β-Si₃N₄(0001) surface with 6.0 F atoms and 6.0 NH groups per nm², etch step (*N)SiF3 + HF(g) + NH3(g) → *NH + NH3(g) + SiF4(g) (HF breaking the last Si-N back bond, with NH3 as the proton's relay; once the site has reacted with 2 HF), simulation cell of 1.50 nm² by transition-state theory on r²SCAN+rVV10 (remark: this method missed its lab check on barriers) => log10(k/s⁻¹) at 25 °C, from an intermediate -3.2, log10(k/s⁻¹) at 250 °C, from an intermediate 3.7, log10(k/s⁻¹) at 600 °C, from an intermediate 7.5
C diffusion along the Σ7 (321)[-111] symmetric tilt grain boundary in bcc Mo by DFT-PBEsol (remark: the same calculation in r2SCAN missed its lab check) => activation enthalpy of diffusion in the [1̄11] direction, including any defect formation enthalpy 0.59 eV, activation enthalpy of diffusion in the [14̄5] direction, including any defect formation enthalpy 2.86 eV, minimum activation energy over directions, referenced to bulk diffusion -0.74 eV, activation enthalpy of s·δ·D_gb relative to volume diffusion, lowest-energy direction -2.58 eV
amorphous form of Ga₂O₃, O atom (bonded to 3 Ga; 2.53 Å from the defect) at interstitial H (charge -1; as H on metal; nearest metals Ga at 1.6 Å, Ga at 1.8 Å, Ga at 2.8 Å, Ga at 2.8 Å and Ga at 3.0 Å) by HSE06 on r²SCAN geometries (remark: such values missed their lab check; a learned potential made the glass; usually not the lowest form at this charge; includes a lasting rearrangement of the glass) => ¹⁷O quadrupole coupling C_Q (eQV_zz/h) 4.21 MHz
transition state for the gas-phase ligand-exchange reaction AlH(CH₃)₂ + SiCl(CH₃)₃ → AlH(CH₃)Cl + Si(CH₃)₄, on the S = 0 spin surface by ωB97X-D3(BJ) => magnitude of the imaginary vibrational frequency 248 cm^-1, length of the additional Al-Si bond between the two reactants 2.85 angstrom, Mayer bond order (MBO) of the additional Al–Si bond linking the reactants 0.14, sum of Hirshfeld charges on the atoms of the first reactant -0.11 e
pristine NiAl(110), ordered monolayer of the thiol C11H22S (R-SH → RS* + ½ H2, R = undec-10-enyl), surface density 4.33 molecules per nm², 1 in each cell by rev-vdW-DF2 (remark: this kind of calculation missed its lab check; such tilts were far too large) => θ_tilt of the chains (vs surface normal) 44 degrees
H_i near the HfO₂/InAs(001) interface with In termination, 6.2 Å into the InAs from interface 1, the upper cation-terminated (001) face of InAs against HfO2, bonded to 1 As at charge +1, bonded to 1 In at charge -1 by HISS (remark: one site in one model; one charge is only metastable; its depth differs with its charge; the same calculation in HSE06 missed its lab check) => (+1/-1) charge transition level above the VBM of InAs 1.06 eV, (0/-1) charge transition level above the VBM of InAs 0.71 eV
cubic yttrium oxide, Hf_Y-N_O, charge -1, spin 1/2, on the Y site with 6 O at a mean 2.28 Å, about C1 symmetry, nucleus: Hf with 1 N at 2.03 Å and 5 O at 2.09 to 2.35 Å, part of the defect, 3.58 Å from the atom with the most spin by hybrid DFT (HSE06) => Voronoi spin population of the atom 0.004 electrons, d contribution to the site's PAW-sphere spin magnetisation 0.004 electrons
Rh(cod)Cp adsorbed on Rh(100), cod: 1,5-cyclooctadiene by optB88-vdW//rev-vdW-DF2 (remark: the same calculation in rev-vdW-DF2 missed its lab check) => formation energy (against Rh(cod)Cp(g)) -1.95 eV, formation energy w.r.t. Rh(s) + CH₄(g) + H₂(g) 11.97 eV
vacancy-compensated Mg-doped Pca2₁ Hf₀.₅Zr₀.₅O₂, Mg on 6.25% of cation sites and vacancies on 3.12% of O sites, coherent with the (001) plane of the polar phase at -2% biaxial strain, in its own most stable orientation, one SQS supercell (Hf₁₅Zr₁₅Mg₂O₆₂) by r²SCAN+rVV10 => mean atomic charge of Mg from Bader analysis 1.76 e, mean atomic charge of Hf from Bader analysis 2.72 e, mean atomic charge of Zr from Bader analysis 2.68 e, mean atomic charge of O from Bader analysis -1.36 e
product complex of the gas-phase ligand exchange AlHF2 + AlH3 → AlH2F + AlH2F, in the singlet electronic state by PW6B95-D3(BJ)//ωB97X-D3(BJ) (remark: not checked against measurements) => 298 K enthalpy referenced to the isolated reactants -185.8 kJ mol⁻¹
amorphous In-Ga-Zn-O (In:Ga:Zn = 3:2:1), O atom (bonded to 3 In and 1 Ga; 2.84 Å from the defect) at an O vacancy holding two H (charge 0; as two H on metals; the missing O was bonded to 3 In and 1 Ga; nearest metals In at 2.1 Å, Ga at 2.2 Å, In at 2.4 Å, In at 2.4 Å and Ga at 3.7 Å) by LAK on r²SCAN geometries (remark: such values missed their lab check; a learned potential made the glass; the sign means little, as η is near 1) => ¹⁷O quadrupole coupling C_Q (eQV_zz/h) 1.80 MHz
SiH₄* + F* ⟶ SiH₃* + HF* over the Si-terminated tetragonal-phase MoSi₂(112) slab precovered with 9.7 F atoms per nm², in-plane cell area 1.24 nm² by harmonic transition-state theory on RPBE//rev-vdW-DF2 (remark: the surface itself rearranges; the layer rearranges into a higher form than its reference, and a lower one may exist; may include a further rebuilding of the surface) => log10 of the forward rate constant in s⁻¹ at 200 °C, per site at unit coverages -13.0, log10 of the forward rate constant in s⁻¹ at 300 °C, per site at unit coverages -8.6, log10 of the forward rate constant in s⁻¹ at 400 °C, per site at unit coverages -5.6, log10 of the backward rate constant in site⁻¹ s⁻¹ at 300 °C and unit coverages -1.3
A-lanthanum oxide, Hf_La-Oᵢ, charge -1, C3 but nearly C3v symmetry, local vibrational mode: the highest of 4, an asymmetric Hf-O-O stretch by HSE06 at r²SCAN's lattice (remark: its lab check passed, but had no case like this; the structure may be metastable in r2SCAN) => ω_harm 751 cm^-1
HfO₂-on-silicon system with (001) substrate orientation, Hf atom (bonded to 5 O at 2.02 to 2.18 Å; 2.1 Å from the defect's centre; 2.5 Å into the amorphous HfO2 from the interface) at an O vacancy (charge 0; 2.7 Å into the amorphous HfO2 from the interface) in a stack by PBEsol ΔSCF on HSE06 geometries (remark: atoms' shifts narrowly missed their lab check; one small model of the interface; the frozen core made Hf's shifts 21% too large in test molecules) => Hf 4f core-level shift relative to the same atom in the defect-free structure -0.37 eV, initial-state part of the defect-induced Hf 4f BE shift (same atom, with vs. without the defect) 0.01 eV, final-state component of the Hf 4f CLS vs. the same atom in the defect-free cell -0.38 eV
gaseous SiHF2I, name: difluoroiodosilane by binary-encounter-Bethe (BEB) theory on Hartree-Fock orbitals with an ωB97M-V threshold (remark: this method missed its lab check) => peak total electron-impact ionisation cross-section 9.22 Å²
bilayer of GaSe-type GaInS2 (S-In-Ga-S from the bottom) on PtSe2 midway between AbC AccA and AbC BaaB stacking, stacking sequence read from the bottom up, capital letters denote anions, lattice-matched by strain by HSE06-D3(BJ) on r²SCAN+rVV10 geometries (remark: not checked against measurements) => change in electrostatic potential from the bottom vacuum to the top vacuum 471.2 mV